## silver tungsten telluride (Ag2WTe4) [I-42m]
rev-vdW-DF2 results
enthalpy of formation: 0.10 eV/atom

## Ba3Y intermetallic [Cmmm]
DFT-LDA results
volume: 44.4 Å³/atom

## ScIrGa2 intermetallic [Cmcm], +1.5% strain applied along the [010] axis
DFT (PBEsol) results
lowest ω_opt(Γ) (< 0 if imaginary): 60.49 1/cm

## Hf3Se5Te [P3m1]
vdW-DF-cx results
density of states N(E) averaged over approximately EF ± 0.2 eV: 0.168 states/eV per atom

## NiRu2 intermetallic [P-3m1]
DFT (r2SCAN) results
volume: 12.7 Å³/atom

## Mg3BN3 [P4/mmm]
DFT (r2SCAN) results
lowest ω_opt(Γ) (< 0 if imaginary): 153.4 1/cm

## MgHg4Se2Te3 [R3m]
OFR2 results
volume: 32.1 Å³/atom

## Mg2AuCu [Fm-3m]
DFT (r2SCAN) results
enthalpy of formation: -0.35 eV/atom

## Ga2Zn3Pd3Ba3Si [Cm]
DFT (r2SCAN) results
enthalpy of formation: -0.53 eV/atom

## Au3Ag2Sn intermetallic [R32]
DFT (PBEsol) results
product of resistivity and electron mean free path along the c direction: 21.00 10⁻¹⁶ Ω m²

## sodium magnesium cadmium phosphide (NaMg2Cd2P3) [R-3m]
DFT (r2SCAN) results
lowest ω_opt(Γ) (< 0 if imaginary): 54.12 1/cm

## LaPtGa3 intermetallic [I4mm]
hybrid DFT (HSE06) results
remark: without LO-TO splitting
highest phonon wavenumber at q = 0 (without LO–TO splitting): 220 1/cm